| Crystal | Symmetry | System | Functional | Theoretical smallest valence-to-conduction band gap at the same k-point [eV] |
|---|---|---|---|---|
| Ag3P11 | Cm | +2% biaxial strain in the (100) plane, other dimensions held | PBEsol | 1.101 |